{"compound": "C11b Ti2Pd", "method": "r²SCAN", "lattice parameter a [angstrom]": 3.101, "lattice parameter c [angstrom]": 9.937, "crystal density [g cm⁻³]": 7.024, "mean nearest-neighbor separation [angstrom]": 2.733, "min. internuclear distance [angstrom]": 2.733, "expt.": "a = 3.096, c = 10.104 Å (C11b)"}